First-principles data

Crystal  Symmetry  Functional  Result
Rb2TlCuF6  Fm-3m  HSE06  highest Cu on-site moment magnitude within atom-centered spheres 0.82 μB; highest Tl on-site moment magnitude within atom-centered spheres 0.19 μB
PbOsO3  Fd-3m  HSE06  highest Os on-site moment magnitude within atom-centered spheres 1.07 μB
InWO2  C2/m  HSE06  highest W on-site moment magnitude within atom-centered spheres 1.27 μB
K2VF5  Immm  HSE06  highest V on-site moment magnitude within atom-centered spheres 1.53 μB
NbS2  P63mc  HSE06  highest Nb on-site moment magnitude within atom-centered spheres 0.50 μB
NaMn5Cl12  C2/m  HSE06  highest Mn on-site moment magnitude within atom-centered spheres 4.51 μB
Ca2PbCuF8  P-1  HSE06  highest Cu on-site moment magnitude within atom-centered spheres 0.81 μB
AgV2(P2O7)2  P-1  HSE06  highest V on-site moment magnitude within atom-centered spheres 1.53 μB